CaHgO2 (R-3m); r2SCAN+rVV10; net magnetization: 0.00 μB/atom
Hf1 N6 Y5 (C2/m); r2SCAN; net magnetization: 0.00 μB/atom
MgGe3Se4 (R3); B3LYP; net magnetization: 0.00 μB/atom
Al1 O4 P1 (P2$_{1}$); r2SCAN+rVV10; net magnetization: 0.00 μB/atom
S4 Se6 Si4 Sn1 (I-4); HSE06; net magnetization: 0.00 μB/atom
Bi2 O6 Ti1 Zn1 (R3); HSE06; net magnetization: 0.00 μB/atom
Ca1 O6 Si1 Te1 (P6$_{3}$22); r2SCAN; net magnetization: 0.00 μB/atom
Cs4VSe4 (P-43n); r2SCAN (remark: the magnetic order is undecided); net magnetization: 0.03 μB/atom